First-principles data

Crystal	Space group	Case	Theory	Result
wurtz-kesterite SnCoLi2S4	-	Fe_Co defect, 1/4 substitution	r2SCAN	substitution energy -0.07 eV
(010) AlCu2Co surface	No. 12	t_film = 5.4 Å	r2SCAN	mean distance to the nearest neighbour 2.415 Å; distance between the film's outermost nuclei 4.039 Å; shortest distance between two atoms 2.386 Å
(110) Al2IrRu3Ta2 surface	No. 99	t_film = 6.5 Å	HISS	work function 4.78 eV
SrCa3Ge2	Pmc21	-	HSE06	energy of formation -0.65 eV/atom